## (100)-oriented Si (2×1 reconstruction, starting termination of one H per dimer atom, subsequent HCl uptake of 1.7 nm⁻²), recoil ejection of SiH2 from the surface, single trajectory, recoil energy 6.457 eV, whole SiH₂ group kicked along the outward surface normal, 2 Si–Si bonds to the surface, group's Si atom 1.82 Å below the topmost atom, 1.18 nm² cell, 0 K
r²SCAN molecular dynamics results
local moment μ(SiH₂) (within atomic spheres, t = 206.84 fs): 0.00 μB
local moment μ(SiH₂) (within atomic spheres, t = 284.62 fs): 0.00 μB